α-quartz SiO2 in P3221, interstitial O, net spin 0 μB at charge 0 and 1 μB at charge -1 by HISS (remark: a lower electronic state was found; one vibration describes it poorly; from an extrapolated curve; such values missed their lab check) => Huang Rhys factor (charge -1, from the geometry of charge 0) 130
Rh(111)-supported Rh4 cluster, lowest form found, unreacted with the surface by RPBE (remark: the same calculation in r2SCAN+rVV10 missed its lab check; its magnetic state differs between methods) => binding energy per atom against isolated adatoms (positive if bound) 0.53 eV, energy to detach one atom as an isolated adatom 0.75 eV, energy per atom relative to the bulk metal 0.81 eV, binding energy per atom against free atoms (positive if bound) 4.18 eV, energy to split into adsorbed clusters of 2 and 2 atoms 1.03 eV
breakup of surface-bound CH2C(O)CHCCH into an adsorbed CH2C(O)CHCC fragment and one hydrogen adatom on the scandium/silicon-terminated (010) face of ScSi (c the shortest axis, b the longest) by optB88-vdW//rev-vdW-DF2 (remark: not checked against measurements) => reaction energy (each species adsorbed separately) 0.14 eV
bare Ru(0001), HfCl4 adsorbed on a full inhibitor layer of HCOOH (bound by HCOOH → CHO2* + ½ H2; 7.6 per nm²), 1.57 nm² cell by rev-vdW-DF2//r²SCAN+rVV10 (remark: not checked against measurements) => molecular adsorption energy (negative if bound) -0.71 eV
amorphous multicomponent oxide with In, Ga and Zn cations in a mole ratio of 5:1:3, O atom (bonded to 2 In, 1 Ga and 1 Zn at 1.86 to 2.54 Å), defect-free, quenched sample 3 by r²SCAN with semicore states (remark: such values missed their lab check; a learned potential made the glass) => quadrupole coupling C_Q of ¹⁷O 3.11 MHz
regular Si-Si bond near the SiO2/Si(001) interface, 0.2 Å into the amorphous SiO2 from interface 2, total charge 0, reaction: Si-Si + H2O → Si-OH + H-Si by HISS (remark: one path at one site in one model; the bonds that change differ from those named; an end point may not be fully relaxed; not checked against measurements) => energy of the initial state relative to the neutral site alone and H2O in the gas -0.01 eV, energy of the transition state relative to the neutral site alone and H2O in the gas 2.54 eV, energy of the final state relative to the neutral site alone and H2O in the gas 0.41 eV
HBr adsorbed on Si-terminated tetragonal WSi2(112) by optB88-vdW//rev-vdW-DF2 (remark: the same calculation in rev-vdW-DF2 missed its lab check on binding energies) => harmonic free energy of adsorption at 10 Pa (200 °C) 0.67 eV, harmonic free energy of adsorption at 10 Pa (300 °C) 0.87 eV, harmonic free energy of adsorption at 10 Pa (400 °C) 1.07 eV
Hf0.5Zr0.5O2 in the polar orthorhombic Pca2_1 structure with La replacing 3.12% and Ga replacing 3.12% of the cations, charge-balanced by vacancies on 1.56% of the O sites, stress-free, one quasi-random Hf15Zr15LaGaO63 cell, uniform polarization reversal with the polar and spacer layers swapping roles by DFT (PBEsol) (remark: not checked against measurements) => energy of the reversed state relative to the start, with the dopants left in place 16.4 meV per formula unit, spontaneous polarization (half the charge switched along c) 48.1 μC/cm²
N dopant at the O site of amorphous In-Zn-O with cation ratio In:Zn = 5:1, at an O site originally bonded to In at 2.09 Å, In at 2.14 Å, In at 2.19 Å, Fermi level at the conduction band minimum, against ½N2 and ½O2 by hybrid DFT (HSE06) (remark: a learned potential made the glass; not checked against measurements, and a related check on crystals missed; a single hole may be bound too weakly; one site in one model) => formation energy (charge 0) 4.78 eV
vacancy-compensated Ba-doped Pca2₁ HfO2, Ba on 3.12% of cation sites and vacancies on 1.56% of O sites, clamped to the polar phase's (001) plane at -2% biaxial strain, in its own lowest orientation, one quasi-random Hf31BaO63 cell by DFT (LDA) (remark: not checked against measurements) => energy relative to the polar Pca21 film -23.5 meV per formula unit
gas-phase dissociation CuCp(py)⁺ → Cu(py)⁺ + Cp, py: pyridine by ωB97M-V//ωB97X-D3(BJ) (remark: not checked against measurements; the double hybrid and the other functionals disagree) => dissociation energy at 0 K 2.13 eV
cubic boron nitride, B vacancy, charge -2, spin 1/2, about C3v symmetry, nucleus: N with 3 B at 1.52 Å, with the most spin by hybrid DFT (HSE06) => principal ¹⁴N hyperfine value (smallest in size) 22.3 MHz, principal ¹⁴N hyperfine value (middle in size) 22.3 MHz, principal ¹⁴N hyperfine value (largest in size) 131 MHz, core-polarization part of the isotropic ¹⁴N hyperfine coupling -35.7 MHz
amorphous oxide of Ga and Zn in the atomic ratio 1:2, O atom (bonded to 1 Ga and 3 Zn; 2.58 Å from the defect) at an O vacancy holding two H (charge 0; as two H on metals; the missing O was bonded to 1 Ga and 3 Zn; nearest metals Zn at 1.6 Å, Ga at 1.9 Å, Zn at 1.9 Å, Zn at 3.0 Å and Zn at 3.2 Å) by HSE06 on r²SCAN geometries (remark: such values missed their lab check; a learned potential made the glass) => quadrupole coupling C_Q of ¹⁷O -2.53 MHz
gas-phase reaction Zr(OEt)4 → Zr(OH)(OEt)3 + C2H4 by PBE0-D3(BJ) (remark: not checked against measurements) => reaction enthalpy at 298 K 77.1 kJ/mol, reaction entropy at 298 K and 1 bar 187 J/(mol K)
reaction MoO(Cp)* → MoO* + (Cp)* on Mo(110) by RPBE//rev-vdW-DF2 (remark: this method puts whole depositions too far uphill) => reaction energy (each species adsorbed separately) 0.35 eV
reaction Ti(CH3CH(CH3)O)* → Ti(CH3C(CH3)O)* + H* on Al-terminated γ-TiAl(110) by optB88-vdW//rev-vdW-DF2 (remark: this method puts whole depositions too far uphill) => reaction energy (each species adsorbed separately) 0.05 eV
Si28B24N54C8H10 model of amorphous SiBCN with 8 at.% hydrogen, reaction Si-N + H2 → Si-H + H-N of one molecule with one Si-N bond, at one 1.9 Å bond picked for a low product, with the attacked Si bonded to 3 N and 1 C, and the leaving N to 1 B and 2 Si at angles of 103° and 154° to the bond, in the product by r²SCAN+rVV10 (remark: the glass is a bond-switching model; other bonds change too) => distance from the attacked Si to the leaving N 3.23 Å, distance from the attacked Si to the molecule's attacking H 1.46 Å, distance from the molecule's attacking H to the transferred H 2.24 Å, distance from the leaving N to the transferred H 1.02 Å
copper, Cu-vacancy-assisted migration of Cu-site Zr, path: the lowest for long-range travel by RPBE (remark: the same calculation in PBEsol missed its lab check) => lowest principal value of the saddle's elastic dipole less the ground state's orientation average (positive if it expands the crystal) -1.5 eV, middle principal value of the saddle's elastic dipole less the ground state's orientation average (positive if it expands the crystal) 2.1 eV, highest principal value of the saddle's elastic dipole less the ground state's orientation average (positive if it expands the crystal) 6.0 eV
gas-phase ion-pair formation e⁻ + AlCl2(NHtBu) → AlCl2⁻ + NHtBu⁺ (rearranged) + e⁻ by r²SCAN-D4//ωB97X-D3(BJ) (remark: not checked against measurements) => thermochemical threshold energy at 0 K 6.96 eV
diamond (carbon), substitutional Cu dopant, charge -1, 2 unpaired electrons, no free-carrier scattering, 1e20 defects/cm³ by PBEsol (partly with r²SCAN force constants) + T-matrix and Boltzmann transport (remark: the same calculation in r2SCAN missed its lab check on dopants that give free carriers; leaves out scattering by the defect's spin or reorientation; rough, as its spin state depends on the k-points) => reduction of the lattice thermal conductivity at 300 K 82 %, added thermal resistivity at 300 K 2.0 m K/kW
O-terminated TiN(111) with 1 ML O on the sites of the next N layer and H on 1/3 of the O atoms, tricarbonyl(trimethylenemethane)ruthenium adsorbed on a full inhibitor layer of trimethoxy(propyl)silane (bound by Si(nPr)(OMe)3 + H* → SiC5H13O2* + CH4O; 1.8 per nm²), 1.62 nm² cell by rev-vdW-DF2//r²SCAN+rVV10 (remark: not checked against measurements) => molecular adsorption energy (negative if bound) -0.50 eV
non-crystalline InGaZnO4 formed by cooling at 3 kelvin per picosecond, O atom (bonded to 2 Ga and 2 Zn at 1.89 to 2.30 Å), defect-free, quenched sample 5 by LAK on r²SCAN geometries (remark: such values missed their lab check; a learned potential made the glass) => quadrupole coupling C_Q of ¹⁷O 3.29 MHz
rutile GeO2 in P42/mnm, interstitial H, charge +1 by DFT (r2SCAN) => Bader charge of O (one atom 1.0 Å from the defect's centre) -1.30 e, Bader charge of O (one atom 1.9 Å from the defect's centre) -1.30 e, Bader charge of O (mean over 2 atoms 2.1 Å from the defect's centre) -1.30 e, Bader charge of Ge (one atom 2.3 Å from the defect's centre) 2.57 e, Bader charge of O (mean over 2 atoms 2.3 Å from the defect's centre) -1.29 e, Bader charge of Ge (mean over 2 atoms 2.4 Å from the defect's centre) 2.58 e
silicon, substitutional Mg dopant, net spin 1 μB at charge -1 and 0 μB at charge -2 by hybrid DFT (HSE06) (remark: such values missed their lab check) => emission width at 0 K (electron capture at charge -1) 0.15 eV, emission width at 0 K (hole capture at charge -2) 0.14 eV
substrate-free ZrO2 film 3 cation layers thick, cut parallel to the (010) plane of the monoclinic P21/c crystal, bare by r²SCAN+rVV10 (remark: not checked against measurements; it may have no barrier to the lower form; only metastable) => effective coordination number in cation layer 1 (counted from the surface, mean of both faces) 5.0, effective coordination number in cation layer 2 (counted from the surface, mean of both faces) 6.8
aluminum nitride, Al-on-N antisite, charge 0, spin 1, about C3v symmetry, nucleus: N with 4 Al at 1.85 to 1.90 Å, 3.1 Å from the atom with the most spin, mean of 3 alike by hybrid DFT (HSE06) => principal ¹⁴N hyperfine value (smallest in size) 0.80 MHz, principal ¹⁴N hyperfine value (middle in size) 0.90 MHz, principal ¹⁴N hyperfine value (largest in size) 2.04 MHz, core-polarization part of the isotropic ¹⁴N hyperfine coupling -0.31 MHz
Al3Sc in Pm-3m, free-standing 0.46 nm diameter [111] nanowire, 7 atoms per repeat, as Al5Sc2, 300 K, current along the wire by DFT (r2SCAN) (remark: not checked against measurements; partly reconstructed from the ideal cut; magnetic here, unlike the bulk, perhaps spuriously; its moments gain little, and may vanish with more k-points; a lower magnetic state may have been missed) => ballistic conductance 1.40 G₀, ballistic conductance per cross-sectional area 0.643 ×10¹⁵ S/m², ratio to the bulk's ballistic conductance per area 1.18, ratio to the bulk's conductivity (at the same constant relaxation time) 0.560, share of the ballistic conductance in the majority spin channel 64 %
an O vacancy with added F near the interface of amorphous Al2O3 on amorphous InGaZn4O7, 1.9 Å into the amorphous Al2O3 from interface 1 by HISS (remark: one site in one model; a lower structure may be missing; not checked against measurements) => binding energy (positive if bound) relative to a free F atom (Fermi level at the VBM of amorphous InGaZn4O7) 2.00 eV, binding energy (positive if bound) relative to a free F atom (Fermi level at mid-gap of amorphous InGaZn4O7) 3.70 eV, binding energy (positive if bound) relative to a free F atom (Fermi level at the CBM of amorphous InGaZn4O7) 5.39 eV
the reaction Ir(CH2CHCH2)2* + O* → Ir(CH2CHCH2)* + CH2CH(CH2)O* on Ir(211) by optB88-vdW//rev-vdW-DF2 (remark: this method puts whole depositions too far uphill) => reaction energy (each species adsorbed separately) 0.74 eV
gaseous MnBr, name: manganese monobromide by ωB97M-V//ωB97X-D3(BJ) => Mn 4s share of the orbital emptied by vertical ionization 68 %, Br 4p share of the orbital emptied by vertical ionization 18 %, share of the orbital emptied by vertical ionization that lies outside the free atoms' occupied shells 12 %, root-mean-square radius of the orbital emptied by vertical ionization 1.9 Å
elementary step IrH* → Ir* + H* on the Si-terminated (011) facet of IrSi (indexed in the cell with b < a < c) by harmonic transition-state theory on RPBE//rev-vdW-DF2 => log10 of the forward rate constant in s⁻¹ (200 °C) 5.4, log10 of the forward rate constant in s⁻¹ (300 °C) 6.7, log10 of the forward rate constant in s⁻¹ (400 °C) 7.6, log10 of the backward rate constant in s⁻¹ (300 °C, per site at unit coverages) 9.0
amorphous multicomponent oxide with In, Ga and Zn cations in a mole ratio of 2:1:1, O atom (bonded to 3 In and 1 Zn; 3.90 Å from the defect) at interstitial H (charge -1; as a hydroxyl; nearest metals In at 2.4 Å, In at 2.6 Å, Zn at 2.6 Å, In at 2.6 Å and In at 3.3 Å) by DFT (r2SCAN) (remark: such values missed their lab check; a learned potential made the glass; it may ionize in a larger cell; metals trap two of the electrons, and in HSE06 such forms are almost never as stable as charge +1) => quadrupole coupling C_Q of ¹⁷O -1.84 MHz, field-gradient asymmetry η 0.64